When Ca2Ag2F7 (C2/m, No. 12) is calculated with DFT-r2SCAN, the volume is 18.7 Å³ per atom.
We ran DFT-HSE06 on CrP5O15 (P21/m, No. 11) and found that its calculated least direct gap is 1.51 eV.
When NaLuZn2F8 (I422) is calculated with DFT-r2SCAN, the volume is 12.0 Å³ per atom.
When C11H11F3O4 (C2, No. 5) is calculated with r²SCAN+rVV10 shifted to the HSE06 gap, the refractive index at long wavelengths is 1.66, the electronic permittivity is 2.77, the refractive index at 589 nm is 1.69, the birefringence at long wavelengths is 0.078, the birefringence at 589 nm is 0.085 and the Abbe number is 34.
We ran DFT-r2SCAN on PbAc3Ga5O14 (P321) and found that its electrons per atom (filled shells, Pb 6s) is 0.9, its band centre from the valence band top (filled shells, Pb 6s) is -6.59 eV, its electrons per atom (filled shells, Pb 6p) is 0.9, its band centre from the valence band top (filled shells, Pb 6p) is -2.92 eV, its electrons per atom (filled shells, Ga 4s) is 0.5 and its band centre from the valence band top (filled shells, Ga 4s) is -4.91 eV.
When Ba2AuZn6Al (C2/m, No. 12) is calculated with DFT-r2SCAN, the mean Bader basin volume (Ba) is 29.3 Å³, the mean Bader basin volume (Au) is 28.1 Å³, the mean Bader basin volume (Zn) is 20.9 Å³ and the mean Bader basin volume (Al) is 17.7 Å³.
We ran DFT-r2SCAN on La3PdZn2 (P4/mmm, No. 123) and found that its absorption of a small sphere in water (400 to 700 nm) is 21 μm²/μm³ and its absorption of a small sphere in water (700 to 1350 nm) is 5.6 μm²/μm³.
We ran DFT-r2SCAN on Ta3VRu2 (Cmmm, No. 65) and found that its plasma frequency is 3.01 eV, its rms Fermi velocity is 3.38 ×10⁵ m/s, its resistivity times mean free path is 20.8 ×10⁻¹⁶ Ω m², its lowest plasma frequency is 2.92 eV, its highest plasma frequency is 3.13 eV and its resistivity times mean free path along best axis is 19.2 ×10⁻¹⁶ Ω m².